Calculated properties

alpha-cristobalite SiO$_2$ (101) surface carrying 4.9 × 10¹⁴ single silanols/cm², band of the rock of CH3 bonded to Si (the 3rd highest in wavenumber of 3 such; one mode per cell) at the reacting site after the step Hf-O-H* + SiMe3(NMe2) → Hf-O-SiMe3* + HNMe2 (earlier: HfCl4 binds at O-H and loses Cl as HCl, then H2O replaces the grafted group's Cl with OH, releasing HCl (three times)), simulation cell of 1.6 nm² / DFT (PBEsol) (remark: such values missed their lab check in r2SCAN+rVV10; another conformer than in r2SCAN+rVV10; the product may have lower forms) / harmonic wavenumber: 637 cm-1